Computed values

crystal, space group, system, theory, remark, max. atomic spin moment m_s [μ_B]
CrLiSe2, "P-3m1, no. 164", -, TASK, -, 3.121
MnTaSe5, "P21/m, no. 11", uniaxial [010] strain of +0.75%, HSE12s, not the ground state, 4.259